| Compound | Case | Functional | Remark | Decadic logarithm of the rate of passage over the barrier (s⁻¹ per empty site) starting from gas at 1 Torr and 100 °C | Decadic logarithm of the rate of passage over the barrier (s⁻¹ per empty site) starting from gas at 1 Torr and 200 °C | Decadic logarithm of the rate of passage over the barrier (s⁻¹ per empty site) starting from gas at 1 Torr and 300 °C | Decadic logarithm of the rate of passage over the barrier (s⁻¹ per empty site) starting from gas at 1 Torr and 400 °C | log10 of the rate constant (s⁻¹) for reaction from the adsorbed state at 100 °C | log10 of the rate constant (s⁻¹) for reaction from the adsorbed state at 200 °C |
|---|---|---|---|---|---|---|---|---|---|
| α-cristobalite SiO2(101) with 4.9 single silanols per nm² | reaction O-BMe2* + NH3 → O-BMe(NH2)* + CH4 (co-reactant's ligand exchange; following O-H* + BMe3 → O-BMe2* + CH4; the grafted B is bonded to one O of the surface), 1.63 nm² cell | transition-state theory on RPBE//r2SCAN+rVV10 | r2SCAN+rVV10 missed its lab check on barriers | -15.6 | -12.5 | -10.4 | -9.0 | -8.7 | -4.4 |